We ran r2SCAN with HSE06 band edges on an interstitial molybdenum atom in zircon (ZrSiO4) (in the growth that favours it most, with chemical potentials relative to the elements of 0 eV for Mo) (remark: a lower state may be missing; an unsure finite-size correction; not checked against measurements) and found that its defect formation energy at the valence band maximum (q = +6) is -9.52 eV, its defect formation energy at the valence band maximum (q = +5) is -8.79 eV, its defect formation energy at the valence band maximum (q = +4) is -6.64 eV and its defect formation energy at the valence band maximum (q = +3) is -4.62 eV.
We ran r2SCAN with HSE06 band edges on an interstitial chromium atom in cubic ordered In0.25Al0.75P (P-43m, cubic) (an ordered alloy, in the growth that favours it most, with chemical potentials relative to the elements of -0.4 eV for Cr) (remark: a lower state may be missing; not checked against measurements) and found that its defect formation energy at the valence band maximum (q = +2) is 0.23 eV, its defect formation energy at the valence band maximum (q = +1) is 0.57 eV, its defect formation energy at the valence band maximum (q = 0) is 2.92 eV and its formation energy with the Fermi level at midgap is 1.78 eV.
We ran r2SCAN with HSE06 band edges on a substitutional barium impurity at the hafnium site in baddeleyite-type hafnia (in the growth that favours it most, with chemical potentials relative to the elements of -5.74 eV for Ba and -9.21 eV for Hf) (remark: not converged with the cell's size; not checked against measurements) and found that its defect formation energy at the valence band maximum (q = +2) is 4.56 eV.
When an interstitial titanium atom in orthorhombic silicon carbodiimide nitride (Aea2, orthorhombic) (with the pure elements as reservoirs) is calculated with DFT-HSE06 (remark: a lower state may be missing; a hybrid suits this metal reservoir poorly; not checked against measurements), the defect formation energy at the valence band maximum (q = -1) is 4.57 eV, the defect formation energy at the valence band maximum (q = -2) is 8.67 eV and the defect formation energy at the valence band maximum (q = -3) is 14.37 eV.
When Er on Zn's site in zinc-blende ZnSe (F-43m) (with chemical potentials relative to the elements of 0 eV for Er and 0 eV for Zn) is calculated with r2SCAN with HSE06 band edges + a hydrogenic model with r2SCAN's band mass (remark: the guest's 4f shell is frozen; not checked against measurements), the defect formation energy at the valence band maximum (q = 0) is -0.63 eV.
We ran r2SCAN with HSE06 band edges on an interstitial tungsten atom in rhombohedral perovskite LAO (in the growth that favours it most, with chemical potentials relative to the elements of 0 eV for W) (remark: a lower state may be missing; not checked against measurements) and found that its defect formation energy at the valence band maximum (q = +3) is 1.16 eV, its defect formation energy at the valence band maximum (q = +2) is 3.78 eV, its defect formation energy at the valence band maximum (q = +1) is 7.36 eV, its defect formation energy at the valence band maximum (q = 0) is 11.41 eV, its defect formation energy at the valence band maximum (q = -1) is 15.98 eV and its defect formation energy at the valence band maximum (q = -2) is 21.44 eV.
We ran DFT-HSE06 on a substitutional gadolinium impurity at the zirconium site in tetragonal zirconium dioxide (with the pure elements as reservoirs) (remark: a hybrid suits this metal reservoir poorly; the guest's 4f shell is frozen; not checked against measurements) and found that its defect formation energy at the valence band maximum (q = +1) is 0.85 eV.
When an interstitial manganese atom in 1T-hafnium disulphide (in the growth that favours it most, with chemical potentials relative to the elements of -0.48 eV for Mn) is calculated with r2SCAN+rVV10 with HSE06 band edges (remark: a lower state may be missing; not checked against measurements), the defect formation energy at the valence band maximum (q = +2) is -3.08 eV, the defect formation energy at the valence band maximum (q = +1) is -1.40 eV and the formation energy with the Fermi level at midgap is -1.23 eV.
We ran r2SCAN+rVV10 with HSE06 band edges on a substitutional nickel impurity at the cadmium site in zinc-blende cadmium telluride (F-43m, cubic) (in the growth that favours it most, with chemical potentials relative to the elements of -0.01 eV for Ni and -0.63 eV for Cd) (remark: the defect may not keep this charge in a larger cell; not checked against measurements) and found that its defect formation energy at the valence band maximum (q = +1) is 0.98 eV.
When a substitutional arsenic impurity at the zinc site in cubic ordered Mg0.125Zn0.875Se (F-43m, cubic) (an ordered alloy, on the 4b site with 4 Se neighbours at a mean 2.47 Å, in the growth that favours it most, with chemical potentials relative to the elements of 0 eV for As and -1.47 eV for Zn) is calculated with r2SCAN with HSE06 band edges (remark: the defect may not keep this charge in a larger cell; an unsure finite-size correction; not checked against measurements), the defect formation energy at the valence band maximum (q = +3) is 0.41 eV.
When an interstitial oxygen atom in cubic ordered Ga0.75Al0.25P (P-43m, cubic) (an ordered alloy, in the growth that favours it most, with chemical potentials relative to the elements of -4.52 eV for O) is calculated with r2SCAN with HSE06 band edges (remark: a lower state may be missing; not checked against measurements), the defect formation energy at the valence band maximum (q = 0) is 2.70 eV, the defect formation energy at the valence band maximum (q = -2) is 6.88 eV and the formation energy with the Fermi level at midgap is 2.70 eV.
We ran r2SCAN+rVV10 with HSE06 band edges + a hydrogenic model with r2SCAN's band mass on a substitutional calcium impurity at the bismuth site in rhombohedral bismuth(III) selenide (R-3m, rhombohedral) (in the growth that favours it most, with chemical potentials relative to the elements of -4.65 eV for Ca and -1.09 eV for Bi) (remark: not checked against measurements) and found that its defect formation energy at the valence band maximum (q = 0) is 0.73 eV.
When Co on Al's site in InAlP2 (P-4m2) (in the growth that favours it most, with chemical potentials relative to the elements of -0.38 eV for Co and -0.83 eV for Al) is calculated with r2SCAN with HSE06 band edges (remark: not checked against measurements), the defect formation energy at the valence band maximum (q = 0) is 1.96 eV, the defect formation energy at the valence band maximum (q = -1) is 2.48 eV, the defect formation energy at the valence band maximum (q = -2) is 4.66 eV and the formation energy with the Fermi level at midgap is 1.35 eV.
We ran r2SCAN+rVV10 with HSE06 band edges on a substitutional iodine impurity at the selenium site in cristobalite-like germanium diselenide (I-42d, tetragonal) (in the growth that favours it most, with chemical potentials relative to the elements of -1.06 eV for I and -0.42 eV for Se) (remark: not checked against measurements) and found that its defect formation energy at the valence band maximum (q = +1) is 0.46 eV, its defect formation energy at the valence band maximum (q = 0) is 1.95 eV, its defect formation energy at the valence band maximum (q = -1) is 3.25 eV, its defect formation energy at the valence band maximum (q = -2) is 5.75 eV, its defect formation energy at the valence band maximum (q = -3) is 8.00 eV and its formation energy with the Fermi level at midgap is 1.65 eV.
When interstitial Ag in zinc-blende InSb (F-43m) (in the growth that favours it most, with chemical potentials relative to the elements of 0 eV for Ag) is calculated with r2SCAN+rVV10 with HSE06 band edges + a hydrogenic model with r2SCAN's band mass (remark: an unsure finite-size correction; a lower state may be missing; not checked against measurements), the defect formation energy at the valence band maximum (q = 0) is 0.94 eV.
We ran r2SCAN with HSE06 band edges on a substitutional manganese impurity at the germanium site in argutite (germania) (in the growth that favours it most, with chemical potentials relative to the elements of -4 eV for Mn and -3.25 eV for Ge) (remark: a lower state may be missing; not checked against measurements) and found that its defect formation energy at the valence band maximum (q = +1) is 0.99 eV.
We ran r2SCAN+rVV10 with HSE06 band edges on a substitutional palladium impurity at the magnesium site in cubic ordered Mg0.75Cd0.25Te (P-43m, cubic) (an ordered alloy, in the growth that favours it most, with chemical potentials relative to the elements of -0.45 eV for Pd and -1.76 eV for Mg) (remark: an unsure finite-size correction; not checked against measurements) and found that its defect formation energy at the valence band maximum (q = +3) is 1.87 eV.
When a substitutional gadolinium impurity at the germanium site in orthorhombic germanium monoselenide (with chemical potentials relative to the elements of 0 eV for Gd and 0 eV for Ge) is calculated with r2SCAN+rVV10 with HSE06 band edges (remark: not converged with the cell's size; the guest's 4f shell is frozen; not checked against measurements), the defect formation energy at the valence band maximum (q = +1) is -4.48 eV and the formation energy with the Fermi level at midgap is -3.81 eV.
When a substitutional niobium impurity at the aluminum site in monoclinic ordered Sc0.125Al0.875N (Cm, monoclinic) (an ordered alloy, on the 2a site with 4 N neighbours at a mean 1.91 Å, in the growth that favours it most, with chemical potentials relative to the elements of -0.39 eV for Nb and -0.51 eV for Al) is calculated with r2SCAN with HSE06 band edges (remark: the host itself is unstable; the chemical potentials are unsure; not checked against measurements), the defect formation energy at the valence band maximum (q = +2) is -3.10 eV, the defect formation energy at the valence band maximum (q = +1) is -0.14 eV, the defect formation energy at the valence band maximum (q = 0) is 3.40 eV, the defect formation energy at the valence band maximum (q = -1) is 8.21 eV, the defect formation energy at the valence band maximum (q = -2) is 13.55 eV and the formation energy with the Fermi level at midgap is 2.25 eV.
When Be on Mg's site in rutile MgF2 (P42/mnm) (in the growth that favours it most, with chemical potentials relative to the elements of -8.34 eV for Be and -9.34 eV for Mg) is calculated with r2SCAN with HSE06 band edges (remark: not checked against measurements), the defect formation energy at the valence band maximum (q = 0) is 1.29 eV and the formation energy with the Fermi level at midgap is 1.29 eV.
We ran r2SCAN with HSE06 band edges on Ru on Zr's site in Pb2ZrTiO6 (R3m) (in the growth that favours it most, with chemical potentials relative to the elements of 0 eV for Ru and -7.58 eV for Zr) (remark: not checked against measurements) and found that its defect formation energy at the valence band maximum (q = +4) is -3.02 eV, its defect formation energy at the valence band maximum (q = +3) is -2.56 eV, its defect formation energy at the valence band maximum (q = +2) is -2.05 eV, its defect formation energy at the valence band maximum (q = +1) is -1.46 eV, its defect formation energy at the valence band maximum (q = 0) is 0.36 eV and its defect formation energy at the valence band maximum (q = -1) is 2.52 eV.
When Ba on Ge's site in Ge4SeS3 (P-1) (an ordered alloy, on the 2i site with 3 S neighbours at a mean 2.44 Å, in the growth that favours it most, with chemical potentials relative to the elements of -5.01 eV for Ba and 0 eV for Ge) is calculated with r2SCAN+rVV10 with HSE06 band edges (remark: not checked against measurements), the defect formation energy at the valence band maximum (q = 0) is 1.04 eV and the formation energy with the Fermi level at midgap is 1.04 eV.
When a substitutional hydrogen impurity at the selenium site in tetragonal ordered Mg0.5Zn0.5Se (P-4m2, tetragonal) (an ordered alloy, in the growth that favours it most, with chemical potentials relative to the elements of -0.71 eV for H and -1.66 eV for Se) is calculated with r2SCAN+rVV10 with HSE06 band edges (remark: not checked against measurements), the defect formation energy at the valence band maximum (q = +1) is 0.48 eV, the defect formation energy at the valence band maximum (q = -1) is 5.31 eV, the defect formation energy at the valence band maximum (q = -2) is 9.04 eV and the formation energy with the Fermi level at midgap is 1.96 eV.
When an interstitial nitrogen atom in rhombohedral Bi3SbTe6 (R-3m, rhombohedral) (an ordered alloy, in the growth that favours it most, with chemical potentials relative to the elements of -1.03 eV for N) is calculated with r2SCAN+rVV10 with HSE06 band edges (remark: a lower state may be missing; not checked against measurements), the defect formation energy at the valence band maximum (q = +1) is 3.93 eV, the defect formation energy at the valence band maximum (q = -1) is 3.74 eV, the defect formation energy at the valence band maximum (q = -3) is 5.48 eV and the formation energy with the Fermi level at midgap is 3.39 eV.